When a single Pd adatom on W(100) is calculated with RPBE (remark: the same calculation in r2SCAN+rVV10 missed its lab check on metal adatoms), the adsorption energy relative to the free atom (negative = bound) is -4.159 eV.

We ran r2SCAN+rVV10 on a single Pt adatom on monolayer h-BN (remark: this method missed its lab check on metal adatoms) and found that its adsorption energy relative to the free atom (negative = bound) is -1.706 eV.

When an adsorbed Ni monomer on Rh(111) stretched biaxially by 3% is calculated with RPBE (remark: the same calculation in r2SCAN+rVV10 missed its lab check on metal adatoms), the adsorption energy relative to the free atom (negative = bound) is -3.280 eV.

When a lone Au ad-atom directly on RuO2(110), with no layer in between is calculated with r2SCAN+rVV10 (remark: this method missed its lab check on metal adatoms; the slab's magnetism may be an artefact), the adsorption energy relative to the free atom (negative = bound) is -1.887 eV.